DFT results

Au3Ag2 [C2/m, #12], P = 8 GPa
functional: GGA-PBEsol
density of states within about 0.2 eV of the Fermi level: 0.260 states/eV per atom

eta-Ti3N2 [R-3m, #166]
functional: GGA-PBEsol
density of states within about 0.2 eV of the Fermi level: 0.692 states/eV per atom
shear modulus (Hill average): 50.69 GPa
Young's modulus (Hill average): 140.8 GPa
elastic constant C11: 409.4 GPa
elastic constant C12: 105.7 GPa
elastic constant C13: 102.5 GPa

SrCu2Ge [R-3m, #166], keeping the SrCu2Sn lattice
functional: DFT-LDA
density of states within about 0.2 eV of the Fermi level: 0.279 states/eV per atom
mean Fermi velocity: 6.465 10⁵ m/s

InSnSb2 [R-3m, #166]
functional: DFT-LDA
remark: doubtful
density of states within about 0.2 eV of the Fermi level: 0.537 states/eV per atom